Calculated properties

According to r²SCAN+rVV10, MnV2Te4 in No. 227 has a manganese site moment of 4.18 μB, a vanadium site moment of 2.32 μB and a tellurium site moment of -0.14 μB. According to DFT (r2SCAN), Zr4Fe2Ga5 in No. 10 has an iron site moment of 2.05 μB. At the r²SCAN+U level, Ca2FeTa2O8 in No. 15 shows an iron site moment of 3.42 μB. At the DFT (r2SCAN) level, V3MoFe2 in No. 123 shows a molybdenum site moment of 0.41 μB and an iron site moment of 2.50 μB. At the r²SCAN+U level, Fe10OF19 in No. 38 shows an oxygen site moment of 0.28 μB. According to r²SCAN+rVV10, K2Pa2S5 in No. 64 has a protactinium site moment of 0.79 μB. At the r²SCAN+U level, KIn2PuBr6 in No. 146 shows a plutonium site moment of 4.81 μB. According to DFT (r2SCAN), ScMnNi4 in F-43m has a scandium site moment of -0.11 μB, a manganese site moment of 4.04 μB and a nickel site moment of 0.48 μB. According to DFT (r2SCAN), SrPt3Rh4O12 in No. 204 has a platinum site moment of 0.20 μB, a rhodium site moment of 0.03 μB and an oxygen site moment of 0.06 μB. According to r²SCAN+U+rVV10, Cu3O2(AsF6) in No. 12 has an oxygen site moment of 0.13 μB. At the r²SCAN+U+rVV10 level, MgInVCl6 in No. 5 shows a vanadium site moment of 1.77 μB. At the DFT (r2SCAN) level, Ce5Cr2S12 in No. 12 shows a chromium site moment of 2.66 μB. According to DFT (r2SCAN), Y2MnGa10 in No. 139 has an yttrium site moment of -0.07 μB and a manganese site moment of 2.89 μB. At the DFT (r2SCAN) level, CsRuP4O12 in No. 4 shows a ruthenium site moment of 0.63 μB. According to r²SCAN+U, NiPtF6 in No. 163 has a nickel site moment of 1.74 μB. At the DFT (r2SCAN) level, La6RhO12 in No. 148 shows a rhodium site moment of 1.31 μB. At the DFT (r2SCAN) level, FePt4CuGa2 in P4/mmm shows an iron site moment of 3.29 μB and a platinum site moment of 0.09 μB. According to r²SCAN+U, PuBrCl2 in No. 9 has a plutonium site moment of 4.73 μB and a bromine site moment of -0.04 μB. At the DFT (r2SCAN) level, AlCr4S8 in No. 216 shows a chromium site moment of 2.65 μB. At the r²SCAN+rVV10 level, C22H26Br2CuN2O4 in No. 2 shows a nitrogen site moment of 0.05 μB and a copper site moment of 0.64 μB. At the DFT (r2SCAN) level, Sr2YPtO6 in No. 14 shows a platinum site moment of 0.34 μB. At the r²SCAN+U level, NaCu2CoF6 in P1 shows a cobalt site moment of 2.63 μB. According to DFT (r2SCAN), Zr2RhZn3 in No. 166 has a zirconium site moment of 0.48 μB and a rhodium site moment of -0.04 μB. At the DFT (r2SCAN) level, Ti2CoCu in No. 123 shows a titanium site moment of -0.46 μB, a cobalt site moment of 1.54 μB and a copper site moment of -0.09 μB. At the DFT (r2SCAN) level, CrTa3Se6 in No. 182 shows a chromium site moment of 3.19 μB. According to r²SCAN+rVV10, ordered VSe1.5S0.5 in No. 6 has a sulfur site moment of -0.09 μB. According to DFT (r2SCAN), BaCuF6 in No. 166 has a copper site moment of 0.65 μB and a fluorine site moment of 0.05 μB. According to DFT (r2SCAN), Mo2Ni8Pd in No. 12 has a molybdenum site moment of 0.15 μB and a palladium site moment of 0.15 μB. According to DFT (r2SCAN), NaCe3GeS7 in No. 173 has a cerium site moment of 0.99 μB. According to DFT (r2SCAN), HfMnCo2Ir2Ga2 in No. 115 has a hafnium site moment of -0.14 μB, a manganese site moment of 3.34 μB and a cobalt site moment of 1.26 μB. According to DFT (r2SCAN), MnAgAuZn in F-43m has a manganese site moment of 4.18 μB, a gold site moment of 0.05 μB and a zinc site moment of -0.04 μB. According to DFT (r2SCAN), MnPtAl in No. 194 has a manganese site moment of 3.96 μB, a platinum site moment of 0.14 μB and an aluminum site moment of -0.07 μB.